First-principles data

[binary-encounter-Bethe (BEB) theory on Hartree-Fock orbitals with an ωB97M-V threshold] gaseous C2H3, name: vinyl radical (remark: not checked against measurements): peak position of the electron-impact ionization cross section = 70 eV
[ωB97X-D3(BJ)] gaseous OsMe3, name: trimethylosmium: Os partial atomic charge (Hirshfeld) = 0.30 e, charge per CH3 ligand (Hirshfeld) = -0.10 e, Hirshfeld spin population ρ_spin(Os) = 0.98, unpaired spin population on each methyl ligand from Hirshfeld analysis = 0.01
[GGA-PBEsol] Co on the Al site at the coincidence interface between CoAl(110) and Si-terminated 3C-SiC(111), one antisite atom per 0.90 nm², matched at 8:11 surface cells, rotated by 12.4°, SiC strained by 3.1% and -3.3% (remark: the same calculation in r2SCAN missed its lab check; an idealized interface, with no sites tried inside the SiC; the host has moments that may be an artifact; the interface was relaxed in a higher electronic state; includes a transfer of charge that parted faces wouldn't have): change in work of separation per antisite atom from the Rice–Wang model, antisite on the SiC fracture surface, negative for embrittlement = 2.56 eV
[PBE0-D3(BJ)//ωB97X-D3(BJ)] gas-phase dissociative ionization e⁻ + TaEtCl → TaCl + C2H5⁺ + 2 e⁻ (remark: not checked against measurements; a ground state's spin is unsure): thermodynamic threshold energy at 0 K = 11.42 eV
[r2SCAN on r2SCAN+rVV10 geometries] bare NiAl(110), C atom (bonded to 3 H and N; one of 4 alike) of intact adsorbed SiH2(NMe2)2, coverage 1.08 per nm² (remark: the hole is probably overscreened in this small cell): Bader charge of C with the core hole (hole charge included) = -0.77 e, extra electrons in the adsorbate's Bader volumes with the core hole relative to the ground state (overestimate of charge transfer) = 0.56
[ωB97X-D3(BJ)] homogeneous gas-phase protolytic reaction between RhH(CO)4 and HI producing RhI(CO)4 and H2: first reactant's reacting Rh–H bond length = 1.58 Å, Mayer bond order of the reacting Rh-H bond in the first reactant = 0.78, Rh Hirshfeld charge (first reactant) = 0.16 e, length of the hydrogen–iodine bond that reacts in the second reactant = 1.61 Å, MBO(H–I) for the reacting bond in the second reactant = 0.99
[ωB97M-V//ωB97X-D3(BJ)] MnBr(CO)5⁻(g) → MnBr(CO)4⁻(g) + CO(g) (remark: not checked against measurements): D(0 K) = 0.26 eV
[ωB97M(2)//PBE0-D3(BJ)] the gas-phase reaction SbCl3(OH2) → SbCl3 + H2O (remark: not checked against measurements; a ligand is only loosely held): BDE_298 = 27.6 kJ/mol
[LAK + Boltzmann transport with a constant relaxation time] Pt2Al intermetallic (Pnma), r2SCAN structure, axes b < a < c (remark: the same calculation in r2SCAN missed its lab check on Hall coefficients for a constant mean free path; a component's sign depends on the scattering that is assumed): weak-field ordinary Hall coefficient at 295 K with the magnetic field along the a axis = 3.40 ×10⁻¹⁰ m³/C, low-field ordinary Hall constant at 295 K for a field applied along the b direction (positive if hole-like) = 1.29 ×10⁻¹⁰ m³/C, normal Hall coefficient at 295 K in a weak magnetic field parallel to c (negative for n-type conduction) = 3.56 ×10⁻¹⁰ m³/C, orientationally averaged weak-field ordinary Hall coefficient at 295 K = 2.75 ×10⁻¹⁰ m³/C
[rev-vdW-DF2//r2SCAN+rVV10] OH-terminated α-cristobalite SiO2(101), 4.9 single SiOH/nm², reaction O-SiMe2(NMe2)* + H2O → O-SiMe2(OH)* + HNMe2 (co-reactant's ligand exchange; following O-H* + SiMe2(NMe2)2 → O-SiMe2(NMe2)* + HNMe2; the grafted Si is bonded to one O of the surface), 1.63 nm² cell (remark: r2SCAN+rVV10 missed its lab check on barriers; a higher saddle may lie on the way): activation barrier from the adsorbed state = 0.90 eV, ΔE‡ measured from the infinitely separated reactants = 0.20 eV, backward barrier from the adsorbed products = 0.55 eV
[r2SCAN+rVV10] freestanding (100)-oriented tetragonal ZrO2 (P42/nmc) thin film with a thickness of 8 cation layers, indexed on a 3.6 × 3.6 × 5.2 Å cell, with 3 × (O replaced by 2 F) on each face per 37 Å² cell (remark: the same calculation in HSE06 missed its lab check; it may have no barrier to the lower form; only metastable; the k-mesh can miss a band edge): ionization energy from the bulk VBM at the surface with the higher vacuum level = 9.96 eV, depth of the bulk valence band maximum below the lower of the two surface vacuum levels = 9.84 eV
[PBEsol ΔSCF on r2SCAN+rVV10 geometries] bare Mo(110), C atom (bonded to H and 2 C, and to Mo of the surface; one of 2 alike) of intact adsorbed Pt(MeCp)Me3, coverage 0.89 per nm² (remark: not checked against measurements; partly dissociated, with a bond stretched by over 18%): core-level C 1s binding-energy shift (relative to C bonded to H, 2 C and Pt in gaseous Pt(MeCp)Me3, 1.42, 1.43 and 2.33 Å from its heavy neighbours, after adding the adsorbate-free surface's work function) = -1.70 eV
[r²SCAN] amorphous In-Ga-Zn oxide (In:Ga:Zn = 2:2:1), O atom (bonded to 3 In and 1 Zn; 3.00 Å from the defect) at interstitial H (charge -1; as H on metal; nearest metals In at 1.9 Å, In at 2.0 Å, In at 2.8 Å, In at 3.1 Å and In at 3.4 Å) (remark: such values missed their lab check; a learned potential made the glass; usually not the lowest form at this charge): oxygen-17 quadrupolar coupling C_Q = -2.72 MHz, quadrupolar asymmetry = 0.51
[optB88-vdW//rev-vdW-DF2] CH2CC* → CHCC* + H* on Ru(10-15) (remark: the same calculation in rev-vdW-DF2 missed its lab check): intrinsic activation energy of the surface step, from the adsorbed reactant = 0.94 eV
[HISS + transition-state theory with r2SCAN prefactors] oxygen vacancy (V_O) in amorphous indium gallium zinc oxide with In:Ga:Zn = 4:1:1, 174-atom sample no. 4 (remark: a learned potential made the glass; not checked against measurements; the highest saddle's energy is only estimated; corrected for the glass's own relaxation): log10(D [cm²/s]) (q = +2, T = 100 °C) = -26.5, log10(D [cm²/s]) (q = +2, T = 200 °C) = -21.0, log10(D [cm²/s]) (q = +2, T = 300 °C) = -17.4, log10(D [cm²/s]) (q = +2, T = 400 °C) = -14.8
[RPBE-D3//r2SCAN+rVV10] acetic acid adsorbed on Si(100)-(2×1), with one F on each dimer atom, coverage 0.85 per nm², reacted: 1 of its O on 1 Si, 1 of its C on 1 Si, inserted into a surface bond, and in the surface 1 Si-Si bond opened (remark: not checked against measurements; other products may be lower): E_ads for reactive adsorption from the gas phase (negative if exothermic) = -0.84 eV
[r2SCAN-D4//PBE0-D3(BJ)] gas-phase reaction TaCl(OH)4 → TaCl(OH)3 + OH (remark: not checked against measurements): BDE_298 = 465.2 kJ/mol
[HSE06 (relaxed in HSE06)] oxygen interstitial (O_i) in a-In-Ga-Zn-O with In:Ga:Zn = 3:1:2, at a site where it rests at charge 0 as a peroxide ion, with O bonded to Zn at 2.16 Å, In at 2.21 Å, In at 2.40 Å, and O bonded to In at 2.12 Å, In at 2.25 Å, Fermi level at the conduction band minimum, against ½O2 (remark: a learned potential made the glass; not checked against measurements, and a related check on crystals missed; one site in one model): energy required to form the defect in charge state 0 = 0.65 eV
[scalar-relativistic PBE0] pair of neutral Y and Sb atoms in vacuum, lowest electronic state found, head-on collision, by centre-of-mass energy (remark: not checked against measurements): minimum interatomic separation R_min in a collision at 1 eV = 2.105 Å, minimum interatomic separation R_min in a collision at 3 eV = 2.011 Å, minimum interatomic separation R_min in a collision at 10 eV = 1.809 Å, minimum interatomic separation R_min in a collision at 30 eV = 1.544 Å, minimum interatomic separation R_min in a collision at 100 eV = 1.228 Å, minimum interatomic separation R_min in a collision at 300 eV = 0.949 Å
[optB88-vdW//rev-vdW-DF2] formation of surface-bound CH2CCHCHCHCHCC from adsorbed cyclo[CCCH2CCHCHCHCH] on the Si termination of PtSi(011) (lattice constants b < a < c) (remark: the same calculation in rev-vdW-DF2 missed its lab check): intrinsic activation energy of the surface step, from the adsorbed reactant = 0.45 eV
[rev-vdW-DF2] AlH2F* dissociation to AlHF* + H* on the RhAl(110) surface exposing both Al and Rh: Al-H bond length in the transition state (breaking bond) = 2.39 Å, rigid-slab imaginary frequency at the first-order saddle point, given as a positive number = 309 cm^-1, net Bader charge of the adsorbate at the transition state = 0.69 e, ZPE(TS) − ZPE(reactant state) = -0.03 eV
[PBE0-D3(BJ)//ωB97X-D3(BJ)] the gas-phase oxidative addition CuI + H2 → CuH2I (remark: the same calculation in ωB97M-V missed its lab check on transition metals' reaction enthalpies; a species has a lower, rearranged form; the path may end in a higher isomer of the product; a species is a high-lying triplet, not what would really form): ΔH of reaction at 298 K = 229.9 kJ/mol
[r²SCAN] amorphous InGaZnO4 of low density (5.53 g/cm³), Zn atom (bonded to 3 O; to 4 O without the defect; 2.45 Å from the defect) at an O vacancy (charge 0; the missing O was bonded to 2 Ga and 3 Zn; nearest metals Zn at 1.7 Å, Ga at 1.7 Å, Ga at 2.3 Å, Zn at 2.4 Å and Zn at 2.5 Å) (remark: not checked against measurements; a learned potential made the glass; with the core hole its sign may differ): Zn 1s XPS binding energy shift (initial-state approximation) referenced to the mean of all Zn sites in the defect-free film = 1.23 eV, initial-state Zn 1s core-level binding energy shift relative to the same atom in the defect-free structure = 0.96 eV
[DD-r2SCAN] zinc-blende GaAs (F-43m), Cr on Ga's site, net spin 3 μB at charge 0 and 4 μB at charge -1: (-1/0) acceptor level above the valence band = 0.75 eV, (-1/0) acceptor level below the conduction band = 0.60 eV [measured: GaAs (F-43m): defect level below the conduction band 0.79 eV (single crystal, for Cr, deep acceptor, compensated, photoconductivity); GaAs (zincblende, F-43m): defect level above the valence band 0.79 eV (for Cr, acceptor)]
[r2SCAN+rVV10] unpassivated, adsorbate-free Ge(001) surface, 2×1, reaction As (adatom) + Ge (top layer) → As (top layer) + Ge (adatom) (incorporation of an adatom), 2.56 nm² cell: bond length averaged over the As adatom's bonds to the host lattice = 2.48 Å, mean arsenic–host bond length with arsenic in the outermost layer = 2.50 Å
[LDA on r2SCAN+rVV10 geometries] a free-standing (210) film of 3 cation layers cut from antipolar orthorhombic (Pbca) Hf0.5Zr0.5O2, indexed on a 10.0 × 5.2 × 5.1 Å cell, Hf and Zr in alternate planes, bare (remark: not checked against measurements; it may have no barrier to the lower form; only metastable): surface formation energy (mean of both faces) = 2.01 J m⁻², energy with respect to the bulk monoclinic (P21/c) phase = 1565.6 meV per cation, magnitude of the vacuum potential step across the slab = 0.00 eV
[HISS] trivalent germanium center back-bonded to three silicon atoms near the SiO2/Si0.75Ge0.25(001) interface (relaxed Si0.75Ge0.25), 0.5 Å into the Si0.75Ge0.25 from interface 2, total charge 0, reaction: Ge• + H2 → Ge-H + H (remark: one path at one site in one model; the end is hardly a minimum; the same calculation in HSE06 missed its lab check): final-state energy on the reaction path, measured from the unreacted neutral dangling bond and isolated H2 = 1.33 eV
[B2GP-PLYP-D3(BJ)//ωB97X-D3(BJ)] gas-phase dissociative electron attachment e⁻ + iPrNH2 → NHiPr + H⁻, parent molecule: isopropylamine (remark: not checked against measurements): thermodynamic threshold energy at 0 K = 3.65 eV
[PBE0-D3(BJ)//ωB97X-D3(BJ)] C2H3⁺ + CH3⁻ channel in the electron-impact ion-pair dissociation of gas-phase C3H6, parent molecule: propene (remark: not checked against measurements): thermodynamic threshold energy at 0 K = 13.01 eV
[harmonic transition-state theory on optB88-vdW//rev-vdW-DF2] RhCl(PF3)2 + B → Rh(PF3)2 + BCl reaction with all species adsorbed on Rh(211) (remark: the same calculation in rev-vdW-DF2 missed its lab check on barriers; a bond is so stretched that an adsorbate may be little more than its pieces; the barrier may be far too high, as the path may not begin at the reactant's lowest pose; the path may not begin at the reactant's pose): log10(kf/s⁻¹) at 200 °C, per site at unit coverages = -1.9, log10(kf/s⁻¹) at 300 °C, per site at unit coverages = 0.5, log10(kf/s⁻¹) at 400 °C, per site at unit coverages = 2.3
[HSE06 on r2SCAN geometries] gallium zinc oxide (amorphous, 1 Ga per 2 Zn), Ga atom (neighbours O at 1.92, 1.93, 1.95 and 1.97 Å; H at 1.68 Å; nearest metal Zn at 2.96 Å; 1.68 Å from the defect) at an O vacancy holding one H (charge +1; as H on metal; the missing O was bonded to 1 Ga and 3 Zn; nearest metals Ga at 1.8 Å, Zn at 1.9 Å, Zn at 2.4 Å, Zn at 3.0 Å and Zn at 3.2 Å) (remark: such values missed their lab check; a learned potential made the glass): C_Q (e²qQ/h) of ⁷¹Ga = 16.4 MHz, quadrupolar asymmetry = 0.68
[optB88-vdW//rev-vdW-DF2] Al(C2H5)3Cl* → Al(C2H5)3* + Cl* step on the Al-terminated γ-TiAl(110) slab (remark: this method puts whole depositions too far uphill): reaction energy with each species adsorbed separately = 0.13 eV